crystal & space group & case & theory & calculated band gap [eV] & measured \\
\hline
AuF2 (gold difluoride) & Cmce & - & HSE06+D3(BJ) & 0.00 & - \\
LaCoN3 & C2/m & - & HISS & 1.53 & - \\
ScSbSe2Te & Cm & 2D sheet, 2-layer stack & HSE06+D3(BJ) & 0.53 & - \\
Zr3Rh2PdIn3 & P-62m & - & GGA-PBEsol & 0.00 & - \\
CsCaMnCl6 & C2 & (100) slab, slab thickness = 13.8 Å & HSE12 & 2.36 & - \\
Cu2ZnSiS3Se & Cm & (010) slab, slab thickness = 7.4 Å & HSE06 & 2.85 & - \\
Rb2LiRhBr6 & P-3m1 & (10-10) slab, slab thickness = 18.9 Å & HSE12s+SOC & 3.24 & - \\
TaRuSi & P21/m & (010) slab, slab thickness = 5.6 Å & HISS+SOC & 0.00 & bulk TaRuSi (oI36, Ima2): band gap = 0 eV (a metal, no gap) \\